1. beta-Ga$_{2}$O$_{3}$, complex of an O interstitial and substitutional Ti on the Ga site, charge -1, on the Ga site with 6 O at 1.94 to 2.07 Å, atom: O with 1 Ti at 1.91 Å, 2 Ga at 1.93 Å and 4 O at 2.22 to 2.48 Å, part of the defect: HSE06 ΔSCF on r2SCAN geometries (remark: such values missed their lab check) ΔE$_{B}$(O 1s) relative to the perfect-crystal O site average -2.03 eV
2. Mg-substituted perovskite CaTiO$_{3}$ (1 Mg on Ca sites per 8 formula units), zero-stress geometry, space group Pm, pseudocubic axes labelled so that a ≤ b ≤ c: LDA (remark: not checked against measurements; the perovskite cell's tilts and polarity may come from its cation order) mean bridging-anion bond angle between neighbouring octahedra 150.9 deg, maximum deviation of the cell angles from 90° 1.3 deg